At the PET-MAD-S 1.6+D3(BJ) (machine-learned potential) level, ZrCl4 (space group P2/c, No. 13) shows a formation energy from the elements of -2.16 eV atom⁻¹. Experiment gives it a formation enthalpy of -982.6 kJ/mol (298 K).

According to RPBE, Ca2Cu3O5 (space group Immm, No. 71) has a formation energy from the elements of -1.47 eV atom⁻¹.

According to DFT-PBEsol, Ta2NbVN4 (space group P3m1) has a formation energy from the elements of -1.24 eV atom⁻¹.

According to r²SCAN+rVV10, a freestanding sheet of In4TeSeS2 (space group Cm, No. 8) (1 layer) (remark: doubtful: it includes the strain energy of another functional's geometry) has a formation energy from the elements of -0.57 eV atom⁻¹.

At the MACE-MPA-0 (machine-learned potential) level, normal spinel MgGa2O4 shows a formation energy from the elements of -2.29 eV atom⁻¹.

At the DFT (r2SCAN) level, tetragonal LaC2 shows a formation energy from the elements of -0.40 eV atom⁻¹. As measured, it has a formation enthalpy of -17 kcal/mol (298 K).

At the DFT (LDA) level, In2Ga3AlAs5P (space group P1, No. 1) shows a formation energy from the elements of -0.32 eV atom⁻¹.

According to r²SCAN+rVV10, W2MoReS8 (space group Pmm2) has a formation energy from the elements of -0.85 eV atom⁻¹.